Simulation summary

Compound & Symmetry & Case & expt. & Theory & Remark & Result \\
\hline
cubic ordered Hf$_{0.25}$Zr$_{0.75}$P & Pm$\bar{3}$m, no. 221 & neutral P-on-Hf antisite defect (PHf), calculated in a cell of 32 atoms & - & r2SCAN meta-GGA & - & density of states within about 0.4 eV of the Fermi level 0.446 states/eV per atom \\
monoclinic barium tungsten oxide & C2/c, no. 15 & Sn substituting for W (SnW), sublattice concentration 1/4 & - & vdW-DF & - & theoretical widest gap near the Fermi level 3.306 eV; theoretical gap between filled and empty levels 0.303 eV \\
triclinic SrInBF$_6$ & P1, no. 1 & - & - & vdW-DF & - & mean electron effective mass 0.92 electron masses \\
Sc3Pd2Cu & P4/mmm & (110) surface, 4.6 Å film & - & HSE06 hybrid DFT & doubtful: it includes the strain energy of another functional's geometry & surface energy 1.3 J/m² \\
tetragonal MgCrPd$_6$ & P4/mmm, no. 123 & neutral Pd vacancy (VPd) (next to 4 Cr and 8 Pd), 32 atoms per supercell, pure elements as reference & - & DFT (PBEsol) & - & formation energy 1.6 eV \\
V3Se4 & C2/m & - & - & HISS & not the ground state & theoretical band gap 0.0 eV \\
tetragonal CaY$_2$Ru & P4/mmm, no. 123 & - & - & HISS & doubtful & mean Fermi velocity 4.625 10⁵ m/s \\
monoclinic TiSn$_3$SSe$_7$ & Pm, no. 6 & Sb substituting for Se (SbSe) (site 3 of 7), sublattice concentration 1/14 & - & HSE06+D3(BJ) & doubtful: it includes the strain energy of another functional's geometry & substitution energy 1.6 eV \\
Co2Ni3Cu2 & Cm & - & - & DFT (PBEsol) & - & density of states within about 0.4 eV of the Fermi level 1.080 states/eV per atom; spin polarisation near the Fermi level -62.06 %; largest spin moment on one atom 1.680 μB; energy of mixing from Co5Cu2 and Ni5Cu2 in the C2/m structure -5.021 meV/atom \\
rhombohedral RuPt$_2$Al$_4$ & R$\bar{3}$m, no. 166 & - & - & r2SCAN+rVV10 & - & density of states within about 0.4 eV of the Fermi level 0.276 states/eV per atom \\
andalusite (Al$_2$SiO$_5$) & - & - & band gap 9.2 eV (andalusite, 300 K, normal-incidence specular reflectance) & AM05 & - & theoretical widest gap near the Fermi level 5.146 eV; theoretical gap between filled and empty levels 5.146 eV \\
BaAu3Bi3 & P63/m & (0001) surface, 9.6 Å film & - & WC & doubtful: it includes the strain energy of another functional's geometry & surface energy 0.7 J/m² \\
PdCuGa & - & (100) film, about 8 Å thick, with Ag for the outermost Cu & - & DFT (PBEsol) & doubtful & density of states within about 0.2 eV of the Fermi level 0.470 states/eV per atom \\
cotunnite-type europous chloride & - & - & - & PBEsol+SOC & doubtful & largest spin moment on one atom 6.648 μB; largest orbital moment on one atom, in size 0.039 μB \\
tetragonal Au$_5$Ni$_4$ & I4/mmm, no. 139 & - & - & EAM (force field) & - & shear modulus (Hill average) 34.23 GPa; Young's modulus (Hill average) 95.20 GPa; elastic constant C11 201.4 GPa; elastic constant C12 104.8 GPa; elastic constant C13 134.7 GPa; elastic constant C33 155.7 GPa \\
monoclinic In$_4$Ga$_2$Te$_3$Se$_3$ & Cm, no. 8 & two-dimensional structure, 1 ML & - & HSE06+D3 & doubtful & ionization potential 5.8 eV \\
monoclinic ordered Mg$_{0.5}$Hg$_{0.5}$Se & P2$_1$/m, no. 11 & Cd substituting for Hg (CdHg), sublattice concentration 1/8 & - & r2SCAN meta-GGA & - & lattice constant a 4.043 Å; lattice constant b 6.857 Å; lattice constant c 7.136 Å; mean distance from the doped site to its 3 nearest neighbours 2.565 Å; change in volume per atom -0.076 % \\
monoclinic AgCu$_2$O$_4$ & C2/c, no. 15 & Pt substituting for Cu (PtCu), sublattice concentration 1/8 & - & DFT (PBEsol) & - & substitution energy -0.2 eV \\
orthorhombic Ba$_2$CdS$_3$ & Pnma, no. 62 & Se substituting for S (SeS) (site 1 of 3), sublattice concentration 1/24 & - & HSE06 hybrid DFT & - & theoretical widest gap near the Fermi level 3.148 eV; theoretical gap between filled and empty levels 3.148 eV \\
trigonal RhPt$_2$Ga$_2$ & P$\bar{3}$m1, no. 164 & (0001) face, 10.4 Å thick & - & HSE06 hybrid DFT & doubtful & work function 4.9 eV \\
SrAl2O4 & Ama2 & - & SrAl2O4 (α, P21): formation enthalpy -2338.9 kJ/mol (298 K) & r2SCAN meta-GGA & - & formation energy -3.3 eV per atom \\
tetragonal CoPd$_3$Ni$_4$ & I4/mmm, no. 139 & (100) face, 3.7 Å thick & - & HISS & doubtful: it includes the strain energy of another functional's geometry & surface energy 1.4 J/m² \\
orthorhombic KHg$_2$AlS$_4$ & I222, no. 23 & neutral K vacancy (VK), calculated in a cell of 32 atoms & - & HSE06 hybrid DFT & - & theoretical widest gap near the Fermi level 2.509 eV; theoretical gap between filled and empty levels 0.000 eV \\
La2Ir2Cu & Immm & (100) surface, 6.4 Å film & - & DFT (PBEsol) & - & surface energy 1.3 J/m² \\
hexagonal SrMgAl$_4$ & P6/mmm, no. 191 & - & - & HSEsol & - & theoretical band gap 0.0 eV \\
cubic Ba$_2$SrMnS$_6$ & Fm$\bar{3}$m, no. 225 & - & - & HSE06 hybrid DFT & - & net magnetic moment 0.5 μB per atom \\
hexagonal Mg$_7$Ga$_4$ & P$\bar{6}$m2, no. 187 & Pb substituting for Ga (PbGa) (11-fold site), sublattice concentration 1/12 & - & PET-OMat-S (machine-learned potential) & - & substitution energy 0.4 eV \\
Y8ZnP3Te4 & R-3m & neutral Y vacancy (next to 3 P and 3 Te), 32-atom cell & - & DFT (PBEsol) & - & density of states within about 0.4 eV of the Fermi level 0.422 states/eV per atom \\
cubic V$_{15}$Ru & Pm$\bar{3}$m, no. 221 & neutral vanadium vacancy ($\mathrm{Vac_{V}}$) (site 4 of 4), calculated in a cell of 32 atoms & - & DFT (PBEsol) & - & density of states within about 0.4 eV of the Fermi level 1.378 states/eV per atom \\
C14 TiCr$_2$ & P6$_3$/mmc, no. 194 & (10$\bar{1}$0) face, 8.4 Å thick & - & SevenNet-l3i5 (machine-learned potential) & - & surface energy 2.1 J/m² \\
ZrTi4VN6 & P1 & neutral V-on-Ti antisite (site 2 of 4), 36-atom cell & - & DFT (PBEsol) & - & density of states within about 0.4 eV of the Fermi level 0.459 states/eV per atom \\
orthorhombic Sr$_2$Ni$_3$ & Immm, no. 71 & (100) face, 6.3 Å thick & - & MGGAC & - & work function 2.8 eV \\